{"formula": "amorphous GeS2", "case": "reaction S-S + HCl → S-Cl + H-S of one molecule with one S-S bond, at one 2.06 Å bond picked as typical, with the attacked S bonded to 1 S and 1 Ge, and the leaving S to 1 S and 1 Ge at an angle of 95° to the bond", "xc": "r²SCAN+rVV10", "remark": "a learned potential made the glass", "calculated gamma-point energy gap of the simulation cell before exposure to the molecule [eV]": 1.73, "calculated Γ-point electronic gap of the cell in the initial state (molecule in place, not yet reacted) [eV]": 1.77, "calculated Γ-point band gap of the product supercell [eV]": 1.83}
{"formula": "Ni", "sg": "Fm-3m, cubic", "case": "isolated [111] nanowire with a diameter of 0.47 nm, made, 10 atoms per repeat", "xc": "GGA-PBEsol", "proportion of bulk bonds up to 2.94 Å long missing from the unrelaxed as-cut structure [%]": 50, "fraction of undercoordinated atoms in the ideal bulk-cut structure [%]": 100}
{"formula": "Cl-terminated m-HfO2(-111) (9.2 Cl nm⁻²)", "case": "reaction Hf* + 4 Cl* + Hacnac(g) → Hf vacancy + HfCl3(acnac)(g) + HCl(g) (acnac = 4-iminopent-2-en-2-olate) at a top Hf atom (originally bonded to 4 O and 3 Cl), 1.31 nm² cell", "xc": "HSE06-D3(BJ)//r²SCAN+rVV10", "remark": "r2SCAN+rVV10 missed its lab check on which materials etch; includes the strain of a crowded layer; may include a rearrangement of the surface", "overall reaction energy per atom removed [eV]": 1.46}
{"formula": "oxygen vacancy with incorporated nitrogen near the interface between amorphous Al2O3 and the amorphous InGaZnO4 beneath it", "case": "1.6 Å into the amorphous InGaZnO4 from interface 2", "xc": "r²SCAN", "remark": "one site in one model; includes a wider rearrangement of the stack; a lower structure may be missing; an unsure charge correction; not checked against measurements", "dissociation energy for release of a free N atom, EF = E_VBM of a-InGaZnO4 [eV]": 6.31, "dissociation energy for release of a free N atom, EF at midgap of a-InGaZnO4 [eV]": 4.04}